DFT results

compound	symmetry	case	functional	remark	result	observed
tetragonal Mn2Ni4AlSi	P4/mmm	-	DFT (r2SCAN)	-	calculated Eg 0.0 eV	-
SrBiO2Cl	P21/m	-	r2SCAN+rVV10	-	ρ_calc 5.62 g cm⁻³; formation energy with respect to competing phases 29 meV atom⁻¹; atomisation energy per atom 4.57 eV/atom	-
tetragonal Mg5N2TeF2	I4/mmm	-	r2SCAN+rVV10	-	net magnetic moment μ 0.0 μ_B/atom	-
Cs2HgSn	Cmcm	-	DFT (r2SCAN)	-	volume 47 Å^3/atom	-
trigonal BiSnSbO6	P312	-	hybrid DFT (HSE06)	-	calculated direct band gap 3.88 eV	-
orthorhombic LuPt2Si2	Cmme	-	DFT (r2SCAN)	-	net magnetic moment μ 0.0 μ_B/atom	-
monoclinic CeCuF6	C2/m	-	r2SCAN+rVV10	-	largest local moment 0.80 Bohr magnetons; magnetisation μ0M 0.00 T; energy of the lowest non-ferromagnetic order relative to the ferromagnetic state -1 meV per magnetic atom	-
rhombohedral P8O15	R3	-	r2SCAN+D4	-	calculated Eg 4.6 eV	-
orthorhombic YReSi	Pnma	-	DFT (r2SCAN)	-	net magnetic moment μ 0.0 μ_B/atom	-
CsRb2Ag3P2	R-3m	-	HSEsol	-	calculated Eg 1.9 eV	-
tetragonal RbAu2As	I41/amd	-	r2SCAN+rVV10	-	volume 32 Å^3/atom	-
CdSiP2	I-42d	-	r2SCAN+rVV10	-	ΔEf -0.3 eV/atom	formation enthalpy = -108.8 kJ/mol
hexagonal RbTiCl3	P63/mmc	-	r2SCAN+rVV10	-	calculated Eg 0.8 eV	-
orthorhombic RbTaSe3	Cmc21	-	HSEsol	-	volume 28 Å^3/atom	-
monoclinic Na2CrCl4	P21/c	-	r2SCAN+rVV10	-	ρ_calc 2.60 g cm⁻³; formation energy with respect to competing phases 7 meV atom⁻¹; atomisation energy per atom 3.45 eV/atom	-
triclinic MnAlSb2O6	P1	-	r2SCAN+rVV10	-	average sound velocity vm 2.27 km/s; fastest elastic wave speed in any crystal direction 6.70 km/s; speed of the slowest acoustic mode in its slowest direction 1.48 km/s; Zac (polycrystalline) 20.1 MRayl; minimum lattice thermal conductivity at 300 K (Cahill model) 0.79 W m⁻¹ K⁻¹	-
Rb3NiCl5	C2/m	-	r2SCAN+U	-	volume 31 Å^3/atom	-
PdRhO4	Pmmm	-	DFT-PBEsol	-	volume 10 Å^3/atom	-
Ta2Ni3Si	P63/mmc	no spin	DFT (r2SCAN)	-	ρ_calc 12.30 g cm⁻³; atomisation energy per atom 6.24 eV/atom; electronic density of states at the Fermi level N(EF) 1.203 per eV per atom	-
tetragonal CsHg2AlS4	I-42d	-	DFT-PBE	-	ΔEf -0.8 eV/atom	-
rhombohedral SrTiO3 (STO)	R-3	-	r2SCAN+rVV10	-	calculated Eg 4.2 eV	SrTiO3 (perovskite): band gap = 3.2 eV (indirect, approximate)
hexagonal CaMg2	P6/mmm	nonmagnetic calculation	DFT-PBE	-	bulk modulus B 27 GPa	CaMg2 (P63/mmc): bulk modulus = 28.9 GPa
monoclinic KTi2VO6	C2/m	-	r2SCAN+rVV10	-	volume 13 Å^3/atom	-
CsAu3Se2	P-3m1	-	r2SCAN+rVV10	-	calculated Eg 2.0 eV	-
α-quartz germania	P3121	-	r2SCAN+U	-	ρ_calc 4.26 g cm⁻³	density = 4.25 g/cm³ (hexagonal, 298 K)
filled skutterudite NpFe4P12	-	-	DFT (r2SCAN)	-	shear modulus G 146.8 GPa; Young's modulus of elasticity 341 GPa	-
rhombohedral potassium niobate	R3m	-	hybrid DFT (HSE06)	-	net magnetic moment μ 0.0 μ_B/atom	-
orthorhombic SrCaAuN	Cmcm	-	DFT (r2SCAN)	-	ΔEf -0.9 eV/atom	-
tetragonal DyRh4In3	I4/mmm	-	DFT (r2SCAN)	-	formation energy with respect to competing phases 14 meV atom⁻¹; electronic density of states at the Fermi level N(EF) 0.25 per eV per atom	-
triclinic NiS4	P-1	-	r2SCAN+rVV10	-	ΔEf -0.1 eV/atom	-
orthorhombic YOsIrB2	F222	nonmagnetic calculation	DFT (r2SCAN)	-	bulk modulus B 209 GPa	-
orthorhombic K2FeO3	Cmcm	-	r2SCAN+U	the magnetic order is undecided	net magnetic moment μ 0.0 μ_B/atom	-